| crystal | symmetry | system | method | remark | result |
|---|---|---|---|---|---|
| Si(100)-(2×1) with one OH and one H coadsorbed on each dimer in a non-alternating arrangement along the row | - | surface O atom (bonded to Si; accepting an H bond from O; 0.1 Å above the adsorbate-free surface's top heavy atom) beside reacted 1,3-dimethylimidazol-2-ylidene (turned into C5H9N2 (with H from the slab, with no bond to the surface)), coverage 0.85 per nm² | PBEsol ΔSCF on r²SCAN+rVV10 geometries | other products may be lower | O 1s core-electron binding energy (CEBE) from the adsorbate-free substrate's vacuum level on a scale anchored to one measured line 533.64 eV |
| HfZrO4 | Pc | interstitial N, polar orthorhombic phase, Hf and Zr in alternate (001) planes, charge -2, spin 1/2, about C1 symmetry, nucleus: Hf with 8 O at 2.06 to 2.34 Å, 4.07 Å from the atom with the most spin | PBEsol on HSE06 geometries | this charge is never the stable one; the isotropic part lacks core polarization | ¹⁷⁷Hf isotropic hyperfine parameter a_iso 32.5 MHz; b(¹⁷⁷Hf) in A∥ = a + 2b 4.59 MHz |
| the gas-phase ion-pair formation e⁻ + WFCl2 → WCl2⁺ + F⁻ + e⁻ | - | - | B2GP-PLYP-D3(BJ)//ωB97X-D3(BJ) | not checked against measurements | thermochemical threshold at 0 K 10.32 eV |
| 6-atom Sn cluster on bare β-Mo2N(001) | - | unreacted with the surface | RPBE | the same calculation in r2SCAN+rVV10 missed its lab check | energy of the heaped or upright form less the flat-lying form 0.09 eV |
| Ag_Cu defect 1.0 Å beneath the Al-terminated (001) surface of θ-CuAl2 | - | - | RPBE on rescaled rev-vdW-DF2 geometries | the same calculation in rev-vdW-DF2 missed its lab check on pure metals | E_sub (Ag replacing Cu, solid Ag and Cu as references) 0.44 eV; segregation energy ΔE_seg referenced to a like site 3.5 Å beneath the surface (negative values favour this site) -0.37 eV |
| InP | - | As-on-In substitution, neutral, 1e20 defects/cm³ | r²SCAN + T-matrix and Boltzmann transport | this method missed its lab check | lattice thermal conductivity at 300 K with defect scattering from the mass difference only 48.2 W/m-K; κ_lat at 300 K with the defect modeled as a pure force-constant perturbation 18.1 W/m-K |
| amorphous SiO2 with 4.1×10¹⁴ OH/cm² | - | reaction O-H* + Ru(EtCp)2 → O-Ru(EtCp)* + EtCpH (Ru(EtCp)2 = bis(ethylcyclopentadienyl)ruthenium) at a full inhibitor layer of butyltrihydroxysilane (bound by Si(nBu)(OH)3 + H* → SiC4H11O2* + H2O; 2.8 per nm²), 1.45 nm² cell, gas at 10 Pa | transition-state theory on r²SCAN+rVV10 | not checked against measurements; from a constrained structure, not a true saddle; one patch of a glass that a learned potential made; the slab has a lower form; with estimated vibrations | log10 of the site-normalized net reaction rate in s⁻¹ at 150 °C, with competing channels neglected -29.7; log10 of the site-normalized net reaction rate in s⁻¹ at 250 °C, with competing channels neglected -24.7; log10 of the site-normalized net reaction rate in s⁻¹ at 350 °C, with competing channels neglected -21.2 |
| O vacancy near the amorphous Al2O3/amorphous In3GaZn2O8 interface | - | 1.4 Å into the amorphous In3GaZn2O8 from interface 2, at a site bonded to 1 Ga + 2 In + 1 Zn | DFT-HSE06 | one site in one model; one charge is only metastable; the glass itself may hold the carrier; not converged with the cell's size; a lower structure may be missing; this method missed its lab check; includes rebonding | vertical charge transition level above the VBM of amorphous In3GaZn2O8 (charge +1 → +2) 0.69 eV; lattice relaxation energy following the vertical +1 → +2 transition 1.85 eV; configuration coordinate displacement ΔQ for the +2/+1 transition 25.4 amu^½ Å |
| aqueous oxidation of the Si-Si bond of Si(OH)3-SiH2BH3⁻ (a cluster model of boron-doped silicon) by peracetic acid | - | 3 further explicit waters, etchant at 1 mol/L, one-step oxidation | ωB97M-V/SMD//B3LYP-D4 | this method missed its lab check; the change with temperature is unreliable | largest free energy barrier at 80 °C measured from the reactants or any preceding minimum 108.2 kJ mol⁻¹; log10 of the Eyring rate constant per bond (s⁻¹) at 80 °C and 1 M etchant -3.1 |
| InGaZnO4 with an amorphous structure | - | O atom (bonded to 1 In and 2 Ga at 1.83 to 2.15 Å), defect-free, quenched sample 6 | HSE06 on r²SCAN geometries | such values missed their lab check; a learned potential made the glass | ¹⁷O C_Q 5.70 MHz |
| amorphous In-Zn oxide (In:Zn = 1:1) | - | 12 O atoms (those within 4 Å of the defect) at an O vacancy holding one H (charge -1; as H on metal; the missing O was bonded to 1 In and 3 Zn; nearest metals Zn at 1.8 Å, Zn at 2.1 Å, In at 2.2 Å, Zn at 2.4 Å and Zn at 3.3 Å) | DFT-r2SCAN | not checked against measurements; a learned potential made the glass; it may ionize in a larger cell; metals trap two of the electrons, and in HSE06 such forms are almost never as stable as charge +1; without the cell's charged background, about 0.2 eV higher per unit of positive charge | mean O 1s binding energy shift in the initial-state approximation, relative to the same atoms without the defect 0.01 eV |
| zinc-blende BP | F-43m | interstitial N, charge +1, no free-carrier scattering | r²SCAN + T-matrix and Boltzmann transport | this method missed its lab check on dopants that give free carriers | n_defect for a 10% reduction in κL at 300 K 3.1e+18 cm⁻³; n_defect for a 50% reduction in κL at 300 K 5.4e+19 cm⁻³ |
| Ni2Ga3 | P-3m1 | r2SCAN structure | LAK + Boltzmann transport with a constant relaxation time | the same calculation in r2SCAN missed its lab check on Hall coefficients for a constant mean free path | normal Hall coefficient at 295 K (low field along a, negative for n-type conduction) 2.81 ×10⁻¹⁰ m³/C; ordinary weak-field Hall coefficient at 295 K with the field along the c axis (negative for electron-like carriers) 3.97 ×10⁻¹⁰ m³/C; ordinary RH at 295 K (low-field limit, directional average, negative if electron-like) 3.20 ×10⁻¹⁰ m³/C |
| aqueous half-reaction [SnF2(OH)4]²⁻ + 2 H⁺ + 2 e⁻ ⇌ [SnF2(OH)2]²⁻ + 2 H2O | - | - | ωB97M-V/C-PCM//B3LYP-D4 with no outer waters | the same calculation in ωB97M-V/SMD missed its lab check | E° vs SHE -0.08 V |
| IrAl | Pm-3m | randomly placed Cu atoms on Al sites, 11.8 per 100 lattice sites, or 24% of the Al sites | r²SCAN on PBEsol geometries | - | density of states at the Fermi level 0.29 states/(eV atom) |
| Mo | Im-3m | in tension along [111], other stresses relaxed | DFT-r2SCAN | not checked against measurements; approximate; only a few wavevectors were tested | Cauchy stress at the first lattice instability (soft-phonon type) 31.6 GPa; nominal tensile strain at the onset of instability 22.2 % |